| formula | case | theory | remark | quadrupole coupling eQVzz/h of ⁷⁵As [MHz] | field-gradient asymmetry η |
|---|---|---|---|---|---|
| zinc blende GaAs | oxygen-silicon pair (OAs–SiAs), charge -1, spin 1/2, about C1 symmetry, nucleus: As with 4 Ga at 2.44 to 2.47 Å, 2.47 Å from the atom with the most spin | HSE06 | this charge is never the stable one; the sign means little, as η is near 1 | -15.7 | 0.93 |